First-principles data

Al(CH₃)₂_ads + MoCl₅_ads → Al(CH₃)₂Cl_ads + MoCl₄_ads over Mo(111) / r²SCAN+rVV10//rev-vdW-DF2 (remark: the same calculation in rev-vdW-DF2 missed its lab check; a lower minimum lies just before the saddle; no saddle was found on the path; further bonds break past the saddle; the top lies below the separated reactants or products) / barrier along the proposed path, relative to the separately adsorbed reactants -0.16 eV